Crystal, Symmetry, System, Theory, Remark, Result
gas-phase silylation Rh(Me-amd)(CO)2 + Si2H6 → Rh(SiH3)(CO)2 + SiH3N(C(CH3)(NCH3))(CH3), -, "Me-amd: N,N'-dimethylacetamidinate", PBE0-D3(BJ)//ωB97X-D3(BJ), not checked against measurements, "transition-state enthalpy at 298 K (relative to the separated reactants, singlet path, step 1 of 2) 36.2 kJ/mol"
bare Co(0001) substrate, -, "ordered monolayer of the thiol C12H10S (R-SH → RS* + ½ H2, R = biphenyl-4-yl), 4.76 molecules per square nanometre, with 2 in the computational cell", r2SCAN+rVV10 on rev-vdW-DF2 geometries, this kind of calculation missed its lab check; such changes were mostly too negative, change in work function on coating -1.89 eV
F-terminated amorphous HfO₂ (6.7 F nm⁻²), -, "C atom (bonded to 2 O) of intact adsorbed CO2, adsorption density 0.84 nm⁻²", r2SCAN ΔSCF on r2SCAN+rVV10 geometries, "its lab check passed, but had no case like this; one small patch, and a learned potential made the glass; the surface is metastable, as it has a lower form; a bond of the surface opens; less sure, as electrons probably drifted into a level that the hole pulls down", "core-level C 1s binding energy (from the vacuum level of the adsorbate-free surface, calibrated to one measured line) 297.02 eV"
diamond cubic silicon, "Fd3̄m, No. 227", "substitutional Se impurity neighboring a substitutional Au impurity, charge 0, spin 1/2, about Cs symmetry, nucleus: Se with 3 Si at 2.42 Å and 1 Au at 2.76 Å, part of the defect, 2.76 Å from the atom with the most spin", r2SCAN on HSE06 geometries, "sensitive to the k-mesh; rough, as it's sensitive to the k-mesh; the isotropic part lacks core polarization; in a test radical the isotropic part was over 25% off the all-electron value", isotropic ⁷⁷Se hyperfine coupling a -4.55 MHz; axial ⁷⁷Se hyperfine coupling b (A∥ = a + 2b) 2.11 MHz
S diffusion along the Σ3(111)[11̄0] symmetric tilt GB in fcc Ir, -, -, r2SCAN, this method missed its lab check; the defect probably lies lower away from the boundary, migration barrier of the S interstitial or interstitialcy (along [1-10]) 1.45 eV; migration barrier of the S interstitial or interstitialcy (along [11-2]) 1.45 eV
antipolar Pbca-Hf₀.₅Zr₀.₅O₂ with 6.25% of the host cations replaced by yttrium and 6.25% by tantalum, -, "coherent with the (001) plane of the polar phase at -2% biaxial strain, in its own most stable orientation, one SQS supercell (Hf₁₄Zr₁₄Y₂Ta₂O₆₄)", r2SCAN+rVV10, not checked against measurements, energy relative to the polar Pca21 film -46.4 meV per formula unit
Al(N(CH3)2)2(acac) adsorbed on Al/Cu-terminated η2-CuAl(001) (axes b < c < a), -, acac: acetylacetonate, RPBE//rev-vdW-DF2, the same calculation in rev-vdW-DF2 missed its lab check, "adsorption energy (negative if bound) -0.71 eV; formation energy (against Al(s), CH4(g), H2O(g), NH3(g) and H2(g)) 8.15 eV"
β-ZrF₄(100) with one ZrF₄ adunit, -, "reaction Zr* + en(g) → Zr(en)* (en = ethylenediamine) at the added Zr atom (originally bonded to 6 F), surface unit cell of 1.54 nm²", ωB97M-V//r2SCAN+rVV10, not checked against measurements, reaction energy of the ligand's uptake -3.22 eV
Ga-Zn-O in the amorphous phase (Ga:Zn at. ratio 1:5), -, "O atom (neighbours Zn at 1.92 Å (which has 4 O), Zn at 1.95 Å (4 O), Zn at 2.05 Å (3 O), Zn at 2.05 Å (4 O); 3.59 Å from the defect) at an O vacancy holding one H (charge -1; as H on metal; the missing O was bonded to 4 Zn; nearest metals Zn at 1.9 Å, Zn at 2.0 Å, Zn at 2.1 Å, Zn at 2.2 Å and Zn at 3.4 Å)", r2SCAN ΔSCF, "not checked against measurements; a learned potential made the glass; it may ionize in a larger cell; metals trap two of the electrons, and in HSE06 such forms are almost never as stable as charge +1; without the cell's charged background, about 0.2 eV higher per unit of positive charge", core-level O 1s binding-energy shift (relative to its element's mean in the defect-free film) -0.47 eV
α-cristobalite SiO₂(101) surface with 4.9 single silanol groups per nm², -, "C atom (bonded to 3 H and C; one of 9 alike) of intact adsorbed Al(tBu)3, adsorption density 0.61 nm⁻²", HSE06 ΔSCF on r2SCAN+rVV10 geometries, not checked against measurements, "core-level C 1s binding-energy shift (relative to C bonded to 3 H and C in gaseous Al(tBu)3, a mean over 9 such atoms) -0.85 eV"
tungsten carbide, "P6̄m2, No. 187", "vacancy-mediated migration of Au, substitutional on the C site, paired with a C vacancy, chemical potentials limited by the elemental phases or spontaneous vacancy formation, competing compounds neglected", optB86b-vdW on r2SCAN geometries, the same calculation in r2SCAN missed its lab check; an upper bound; diffusion in real samples may be far faster, activation energy of diffusion with equilibrium vacancies (W-rich) 5.19 eV; activation energy of diffusion with equilibrium vacancies (C-rich) 5.68 eV
adsorbate-free In₂O₃(111) in the bixbyite structure, -, "F atom (bonded to 2 In of the surface; F-surface In 2.21 to 2.30 Å) of reacted NF3 (split into NO (with O from the slab, on O) and 3 × F (on In)), adsorption density 0.56 nm⁻²", r2SCAN+rVV10, other products may be lower, height above the adsorbate-free surface's top heavy atom 0.1 Å
Al8SbAs7, F-43m, "interstitial Mg, an ordered alloy, with the pure elements as reservoirs", r2SCAN with HSE06 band edges, a lower state may be missing; not checked against measurements, formation energy with Fermi level in mid gap 0.98 eV; most stable charge with Fermi level in mid gap 2 e
single indium atom adsorbed on a suspended GaSe monolayer, -, -, r2SCAN+rVV10, such values missed their lab check, transition level above valence band (+1/0) 1.95 eV; transition level below conduction band (+1/0) 0.64 eV; transition level relative to the vacuum level (+1/0) -4.13 eV; transition level above valence band (0/-1) 2.10 eV; transition level below conduction band (0/-1) 0.49 eV; transition level relative to the vacuum level (0/-1) -3.99 eV
Si₃N₄/Al₀.₂₅Ga₀.₇₅N structure with polar interfaces, -, "N dangling bond (backed by two Si and one Al) with Se in place of the N (charge +2; 1.4 Å into the amorphous Si3N4 from the interface at the metal face (0001) of Al0.25Ga0.75N; nearest its centre are Se at 0.0 Å, Si at 2.3 Å and Si at 2.3 Å) in a stack", PBEsol on HSE06 geometries, atoms' shifts narrowly missed their lab check; one small model of the interface; includes a wider rearrangement of the stack; its carriers may lie in a trap of the stack's own; a bond of the stack has broken, "initial-state N 1s binding-energy shift caused by the defect (one atom 3.4 Å from the defect's centre, the higher in value of 2 sorts there) 3.26 eV"
GeO₂ glass, -, "one NH3 molecule, lowest-energy interstitial site of one cell, centre 2.49 Å from the nearest pristine host atom, shortest contact with the host H···O 1.98 Å", r2SCAN on r2SCAN+rVV10 geometries, not checked against measurements; a learned potential made the glass, "solution energy (from the free gas, negative if bound) -0.97 eV"
the reaction CH3CH2I* → CH2CH2I* + H* on Mo(110) precovered with 4.5 N(CH3)2 per nm², -, 1.12 nm² cell, harmonic transition-state theory on r2SCAN+rVV10//rev-vdW-DF2, "the same calculation in rev-vdW-DF2 missed its lab check on clean surfaces' barriers; the program warned about an electronic state; the layer rearranges into a higher form than its reference, and a lower one may exist; a lower path, on which other bonds change too, may exist; may be too fast, as any rise to the separated fragments isn't counted; a reactant or product has no intact minimum", log10 of the forward rate constant in s⁻¹ (200 °C) 2.3; log10 of the forward rate constant in s⁻¹ (300 °C) 4.0; log10 of the forward rate constant in s⁻¹ (400 °C) 5.3
CuAu-I ordered In₀.₅Ga₀.₅As, -, "vacant As site neighboring substitutional Si on the Ga site, In and Ga in alternate (001) planes (the real alloy is mostly random), charge 0, Cs symmetry, local vibrational mode: the 3rd highest of 3", HSE06 at r2SCAN's lattice, may lie within the host's longitudinal optical band, "harmonic wavenumber (64-site cell, one k-point) 286 cm-1"
amorphous In-Zn oxide (In:Zn = 2:1), -, "O atom (neighbours Zn at 1.88 Å (which has 3 O), In at 2.04 Å (6 O), In at 2.13 Å (5 O)), defect-free, quenched sample 6, 1 eV broadening, energy scale calibrated to ZnO's measured peak", r2SCAN with a full core hole, such values missed their lab check; a learned potential made the glass, onset of the O K-edge absorption (where the cross-section reaches 0.25 Mb) 531.26 eV; centroid of the O K-edge absorption (over 528 to 548 eV) 538.43 eV; peak energy of the O K-edge absorption (1st of 3 peaks) 532.9 eV; peak energy of the O K-edge absorption (2nd of 3 peaks) 536.3 eV; peak energy of the O K-edge absorption (3rd of 3 peaks) 540.3 eV
wurtzite GaN, P63mc, "In on Ga's site next to Si on Ga's site, charge +1, C1 symmetry", RPBE at r2SCAN's lattice, -, mean distance from Si to 4 N neighbours (for the defect's Si) 1.775 Å
reaction Zr(N(CH3)2)3(Cp)* → Zr(cyclo[CCHCHCHCH])(N(CH3)2)3* + H* on Si-terminated ZrSi2(021) (axes c < a < b), -, -, harmonic transition-state theory on RPBE//rev-vdW-DF2, "the reactant is unbound in this method, so this means little", log10 of the forward rate constant in s⁻¹ (200 °C) 0.6; log10 of the forward rate constant in s⁻¹ (300 °C) 2.4; log10 of the forward rate constant in s⁻¹ (400 °C) 3.6
(V_O + F) complex near the interface of an amorphous Al₂O₃ layer on SnO(001), -, "d_int = 2.7 Å (in SnO, from interface #1)", HISS, one site in one model; shallow levels aren't counted, stable charge across the gap of SnO 1 e
amorphous Si3N4 with 4.3 NH2 and 4.3 NH per nm², -, "etch step (*N)2SiF2 + HF(g) + NH3(g) → (*N)SiF3 + *NH + NH3(g) (HF breaking the Si-N back bond, with NH3 as the proton's relay; once the site has reacted with 1 HF), at the Si that starts bonded to F at 1.59, F at 1.60, N at 1.71 and N at 1.73 Å, whose 1.71 Å bond breaks, 1.16 nm² cell", rev-vdW-DF2//r2SCAN+rVV10, "not checked against measurements; one patch of a glass that a learned potential made; one site of one small amorphous model; the surface is metastable, as it has a lower form", "co-adsorption energy of both molecules before reaction (negative if bound) -1.25 eV; reaction energy (from the separated reactants to the separated products, at the best site found) -1.33 eV"
aqueous Si-Si cleavage reaction between HF and the Si(SiH₃)(OH)₂-SiH₃ cluster model of silicon, -, "with 4 extra explicit water molecules and 1 M etchant, via an associative route", DLPNO-CCSD(T)/CBS//B3LYP-D4 plus ωB97M-V/SMD solvation, this method missed its lab check; the change with temperature is unreliable, "log10 of the Eyring rate per bond in s⁻¹ (80 °C, 1 mol/L of etchant) -0.7"
"aqueous oxidation of the Si-Ge bond of Si(OH)-Ge at a corner of a ten-atom cage cut from silicon and capped with H, as on a (111) face, with Si elsewhere (a cluster model of SiGe) by peracetic acid", -, multistep oxidation in 1 M etchant with 3 extra explicit solvent waters, ωB97M-V/SMD//B3LYP-D4, this method missed its lab check; the change with temperature is unreliable; ωB97M-V's barriers for Ge and SiGe are far above those from measured etch rates, "Gibbs energy barrier at 80 °C (largest rise from the reactants or any minimum reached first) 99.8 kJ/mol; log10 of the Eyring rate per bond in s⁻¹ (80 °C, 1 mol/L of etchant) -1.9"
"SiHI₂/CH₃-covered tetragonal WSi₂(112) (Si-terminated, 4.8 CH₃/nm²)", -, 1.24 nm² surface supercell, r2SCAN+rVV10//rev-vdW-DF2, "the same calculation in rev-vdW-DF2 missed its lab check on clean surfaces; the surface itself rearranges; the layer rearranges into a higher form than its reference, and a lower one may exist", "formation energy (against HI(g), SiH4(g) and H2(g)) -1.64 eV"
zincite (zinc oxide), -, "vacant O site neighboring substitutional Ag on the Zn site, charge +2, spin 1/2, about Cs symmetry, nucleus: O with 4 Zn at 1.90 to 2.08 Å, 3.02 Å from the atom with the most spin", HSE06, -, principal ¹⁷O hyperfine value (smallest in size) -7.84 MHz; principal ¹⁷O hyperfine value (middle in size) -7.95 MHz; principal ¹⁷O hyperfine value (largest in size) -15.2 MHz; core-polarization part of the isotropic ¹⁷O hyperfine coupling 1.71 MHz
an O vacancy holding one H in amorphous In-Mg-Zn oxide (In:Mg:Zn = 3:1:2), -, "charge 0, with H bonded to Zn at 1.81 Å, In at 1.86 Å, and 2.74 Å from the nearest O", r2SCAN, a learned potential made the glass, Bader charge of H -0.46 e
H₂/Ru(101̄5) with 2.4 acac nm⁻² preadsorbed, -, "1.69 nm² cell, acac: acetylacetonate", optB88-vdW//rev-vdW-DF2, the same calculation in rev-vdW-DF2 missed its lab check on clean surfaces; it may split as it lands, adsorption energy (negative if bound) -0.45 eV
theta-alumina, -, "vacant Al site neighboring substitutional N on the O site, charge -3, spin 1/2, on the Al site with 4 O at a mean 1.77 Å and the O site with 3 Al at a mean 1.83 Å, about Cs symmetry, nucleus: Al with 4 O at 1.75 to 1.78 Å, 4.25 Å from the atom with the most spin", HSE06, -, quadrupole coupling eQVzz/h of ²⁷Al 5.12 MHz; field-gradient asymmetry η 0.27; net spin on the atom (in its Voronoi cell) 0.002 electrons; net s spin on the atom (in its PAW sphere) 0.001 electrons; net p spin on the atom (in its PAW sphere) 0.001 electrons
In-Ga-O in the amorphous phase (In:Ga at. ratio 1:2), -, "O atom (bonded to 1 In and 2 Ga; 3.91 Å from the defect) at an O vacancy (charge +2; the missing O was bonded to 3 Ga; nearest metals Ga at 2.0 Å, Ga at 2.1 Å, Ga at 2.2 Å, In at 3.2 Å and Ga at 3.7 Å)", r2SCAN, such values missed their lab check; a learned potential made the glass; includes a lasting rearrangement of the glass, quadrupole coupling C_Q of ¹⁷O 5.35 MHz; field-gradient asymmetry η 0.10
"SiH₄ on CoSi₂(111), Si-terminated, precovered with acac (3.4 nm⁻²)", -, "1.49 nm² cell, acac: acetylacetonate", rev-vdW-DF2, this method missed its lab check on clean surfaces; the surface itself rearranges; the layer rearranges into a lower form than its reference; the layer has a lower arrangement that the search missed, adsorption energy (negative if bound) -0.20 eV